formula	symmetry	case	functional	result
orthorhombic CaZrO3	-	-	hybrid DFT (HSE06)	computed energy band gap 5.68 eV
C13H16Ru	#2	P = 2 GPa	r2SCAN+D3(BJ)-ATM	computed lowest direct band-gap energy E_dir 3.463 eV